First-principles data

Within r²SCAN, the (11-20) surface of Zr5Sn3B (P63/mcm) is found to have a work function Φ of 4.3 eV.
BiInS₂ (P1̄) was studied in r²SCAN, where its formation energy per atom equals -0.4 eV per atom.